{"compound": "Hf6O", "space_group": "P-31m, No. 162", "method": "r2SCAN", "absolute value of eQV_zz/h at the oxygen nucleus [MHz]": 0.145, "highest nuclear quadrupole resonance frequency of oxygen [MHz]": 0.044}
{"compound": "Nb10Ge6N", "space_group": "P-31m, No. 162", "method": "r2SCAN", "average net Bader charge per Nb atom [e]": 0.91, "average net Bader charge per Ge atom [e]": -1.24, "average net Bader charge per N atom [e]": -1.71}
{"compound": "Ce2UOs3", "space_group": "R-3m, No. 166", "method": "r2SCAN", "R(450 nm) [%]": 59, "R(550 nm) [%]": 57, "R(633 nm) [%]": 55, "R(650 nm) [%]": 55}
{"compound": "LuScN2", "space_group": "R-3m, No. 166", "method": "r2SCAN", "m_e* in the ab plane [m0]": 0.21, "electron effective mass along c [m0]": 0.20}